Computed values

rev-vdW-DF2 predicts that Mn$_2$PBr in R3m, #160 (pressure: 6 GPa) has a change in volume of -12.18 %.